Calculated properties

Q: What does r2SCAN on r2SCAN+rVV10 geometries give for a Cl atom (bonded to Hf of the surface) of reacted SiMeCl3 (split into CH3Cl2Si (on O) and Cl (on Hf)) on amorphous HfO2 with 6.7 OH per nm² (coverage 0.84 per nm²) (remark: one small patch, and a learned potential made the glass; other products may be lower)?
A: The net Bader charge of the chlorine atom in the ground state is -0.76 e, the Bader atomic charge q(Cl) in the core-hole final state, hole charge counted is 0.02 e and the number of electrons gained by the adsorbate on core-hole formation from Bader analysis, which overestimates the charge transfer is 0.19.